First-principles data

Compound	System	Functional	Remark	Result
Si(OCH3)4 + Zn(C2H5)2 → Si(CH2CH3)(OCH3)3 + Zn(C2H5)(CH3O) TS (ligand exchange, gas phase)	singlet path	ωB97X-D3(BJ)	-	bond-forming Zn···O distance 2.21 Å; Mayer bond order (MBO) of the Zn–O bond being formed 0.19
migration of the P atom deeper into Al3Ti at its Al-terminated (110) surface	1.4 P atoms/nm², from its most stable site on the surface to that up to 2.15 Å deep	rev-vdW-DF2 + harmonic transition-state theory	not checked against measurements; the saddle leads to a state with a displaced host atom	decadic logarithm of the 200 °C rate coefficient in s⁻¹ -7.4; decadic logarithm of the 300 °C rate coefficient in s⁻¹ -3.9; decadic logarithm of the 400 °C rate coefficient in s⁻¹ -1.4
interstitial H near the interface of SiO2 on relaxed Si0.25Ge0.75(001)	8.6 Å into the Si0.25Ge0.75 from interface 1, bonded to 1 Ge + 1 Si at charge +1, bonded to 1 Si at charge -1	r2SCAN	one site in one model; a metastable level in HSE06; the same calculation in HSE06 missed its lab check	trap energy ET − EV for the +1/0 transition, with respect to the Si0.25Ge0.75 valence band 0.36 eV
initially clean monoclinic WO3(001) with 0.9 × 10¹⁴ O atoms per cm² replaced, each by 2 Br atoms	1.08 nm² cell	HSE06//r2SCAN+rVV10	-	E_vac(modified) − E_vac(unmodified), each relative to the potential deep in the slab 0.23 eV
gaseous MnCp(CO)(PF3)	name: carbonyl(cyclopentadienyl)(trifluorophosphine)manganese	r2SCAN-D4//ωB97X-D3(BJ)	not checked against measurements; a ground state's spin is unsure	vertical IE 7.28 eV; AIE 7.02 eV; VEA 1.27 eV; adiabatic electron affinity 1.81 eV
commensurately grown Si0.75Ge0.25 on the (001) surface of silicon	Si atom (bonded to 3 Si at 2.35 to 2.50 Å; 2.0 Å from the defect's centre; 7.6 Å into the Si0.75Ge0.25 from the other interface) at a Si vacancy (charge -1; spin moment 1 μB; 7.6 Å into the Si0.75Ge0.25 from the interface) in a stack	HSE06 ΔSCF	atoms' shifts narrowly missed their lab check; one small model of the interface; the mean of any spin-split line; includes a move of the unpaired electrons, which photoemission may not show; the frozen core made Si's shifts 12% too large in test molecules	Si 2p BE shift vs. the same atom without the defect -0.29 eV
clean (100) surface of TiN	one impact of a neutral 25 eV F atom, incident along the normal, on a line that passes 1.08 Å from N at the top and 1.12 Å from Ti 0.2 Å below the top, slab at 0 K	r2SCAN molecular dynamics	one trajectory, not a mean	kinetic energy of the atoms remaining in or on the target in the last MD frame (408 fs) 8.61 eV; end-of-run PE gain (after 408 fs) 4.35 eV; energy lost to the surrounding solid (modeled as damping) by the end of the simulation at 408 fs 11.55 eV
non-crystalline In2O3	O atom (bonded to 4 In; 3.28 Å from the defect) at interstitial H (charge +1; as a hydroxyl; nearest metals In at 2.6 Å, In at 2.7 Å, In at 3.1 Å, In at 3.3 Å and In at 3.4 Å)	LAK on r2SCAN geometries	such values missed their lab check; a learned potential made the glass; includes a lasting rearrangement of the glass	oxygen-17 quadrupolar coupling C_Q -1.67 MHz